DFT results

Within r2SCAN on r2SCAN+rVV10 geometries, an unsupported (100) thin film of β-phase (C2/m) Ga2O3 with a thickness of 6 cation layers (2×1 surface cell of 35 Å² with 1 In on Ga sites in the second cation layer from the surface, unterminated, Miller indices referred to a 12.2 × 3.0 × 5.8 Å cell) (remark: the same calculation in r2SCAN+rVV10 missed its lab check) is found to have a segregation energy of indium relative to the middle of the film, negative if favourable of -0.066 eV per In.

a freestanding (10-10)-oriented film of wurtzite GaN (P63mc, 6 cation layers thick) (2×1 cell with bare faces: 1 In substituted for Ga, 33 Å² cell, dopant layer = 2nd cation layer from the surface) was studied in PBEsol on r2SCAN+rVV10 geometries (remark: the same calculation in r2SCAN+rVV10 missed its lab check), where its segregation energy of indium relative to the middle of the film, negative if favourable equals -0.085 eV per In.

Within r2SCAN on r2SCAN+rVV10 geometries, a substrate-free ultrathin film of anatase-type TiO2 (parent space group I41/amd, (101) orientation, 6 cation layers) (2×1, bare, 2 In for Ti and 1 O vacancy per cell (39 Å²), dopants in the cation layer just beneath the outermost one) (remark: the same calculation in r2SCAN+rVV10 missed its lab check) is found to have a segregation energy of indium relative to the middle of the film, negative if favourable of -0.030 eV per In.